Computed values

## RhSi in P2<sub>1</sub>3, B20 structure, shear on the (001) plane in the [110] direction, all other stress components relaxed to zero
DFT (r2SCAN) results
shear modulus G at small strain: 103 GPa

## In on Si's site near the interface of amorphous SiO2 on amorphous InGaZnO4 (model 2), 3.0 Å into the amorphous SiO2 from interface 1, at a site bonded to 4 O
hybrid DFT (HSE06) results
remark: one site in one model; a metastable level; this method missed its lab check
Fermi level above the amorphous InGaZnO<sub>4</sub> VBM at which charge states 0 and -1 have equal formation energy: 0.86 eV
CTL (0/-1) depth below the a-InGaZnO<sub>4</sub> CBM: 1.76 eV
Fermi level above the amorphous SiO<sub>2</sub> VBM at which charge states 0 and -1 have equal formation energy: 2.17 eV
CTL (0/-1) depth below the a-SiO<sub>2</sub> CBM: 5.30 eV

## dissociation of adsorbed CCHCHCO into adsorbed CCHCHC and O on Ir(100)
r2SCAN+rVV10//rev-vdW-DF2 results
remark: not checked against measurements
reaction energy relative to isolated adsorbed species, without coadsorbate interactions: -0.03 eV

## bulk Fe in Im-3m, etch reaction Fe(s) + CH3COOH(g) → Fe(CH3COO)(g) + 0.5 H2(g)
rev-vdW-DF2//r2SCAN+rVV10 results
remark: only r2SCAN+rVV10 has a lab check's verdict
overall ΔE per removed atom: 3.82 eV

## CH2CH2OH adsorbed on Rh(111) precovered with 1.9 (MeCp) per nm², 1.57 nm² cell
optB88-vdW//rev-vdW-DF2 results
remark: the same calculation in rev-vdW-DF2 missed its lab check on clean surfaces; the clean surface's cell may differ in width
adsorption energy relative to that on the clean surface (positive = destabilized): 0.10 eV

## Al<sub>2</sub>O<sub>3</sub>-on-Al<sub>0.25</sub>Ga<sub>0.75</sub>N heterostructure with (0001) substrate orientation, O atom (bonded to 3 Al at 1.71 to 1.86 Å; 5.0 Å from the defect's centre; 5.1 Å into the amorphous Al2O3 from the interface at the Ga face (0001) of Al0.25Ga0.75N) at an O vacancy (charge 0; 3.6 Å into the amorphous Al2O3 from the interface at the Ga face (0001) of Al0.25Ga0.75N) in a stack
HSE06 ΔSCF results
remark: atoms' shifts narrowly missed their lab check; one small model of the interface; the glass has partly ordered
XPS binding-energy shift of O 1s from the same atom's defect-free value: -0.03 eV

## bare β-Si<sub>3</sub>N<sub>4</sub> (10-10) surface, C atom (bonded to 2 H, C and S) of intact adsorbed EtSH, θ = 0.76 nm⁻²
r2SCAN ΔSCF on r2SCAN+rVV10 geometries results
remark: not checked against measurements
initial-state part of the C 1s shift (relative to C bonded to 2 H, C and S in gaseous EtSH): 1.93 eV

## cleavage of the B–N bond between B(NH<sub>2</sub>)<sub>2</sub> and NHB(NH<sub>2</sub>)<sub>2</sub> by OH⁻ (aq), cluster model of BN, microsolvated by 3 extra waters, 1 mol/L etchant, associative route
ωB97M-V/C-PCM//B3LYP-D4 results
remark: this method missed its lab check
Gibbs free energy of association of the separated reactants into the reactant complex at 25 °C: 40.7 kJ/mol
Gibbs free energy of the first transition state (B-O bond formation) relative to the separated reactants at 25 °C: 111.4 kJ/mol
ΔG for forming the first intermediate, an adduct, from the separate reactants at 25 °C: 60.8 kJ/mol
G<sub>rel</sub> of the 2nd TS (H transfer, 25 °C, reference: reactants at infinite separation): 88.5 kJ/mol
ΔG(IM2) relative to isolated reactants (adduct, T = 25 °C): 80.5 kJ/mol
ΔG(TS3, B–N cleavage) vs. separated reactants at 25 °C: 76.7 kJ/mol